First-principles data

formula  symmetry  system  method  density of states within about 0.4 eV of the Fermi energy [states/eV per atom]
fluorite-type PtSn2  Fm-3m  Mg substituting for Sn, 1 in 16  r2SCAN  0.281
orthorhombic La2TiIr3Si4  C222, no. 21  In substitutional on Si (site 2 of 3), 1 in 12  r2SCAN+SOC  0.602
tetragonal Ti2NbSi2  P4/mbm, no. 127  -  r2SCAN-L  0.517
trigonal Hf3ZrN2  P-3m1, no. 164  neutral N interstitial, 36-atom cell  r2SCAN  0.508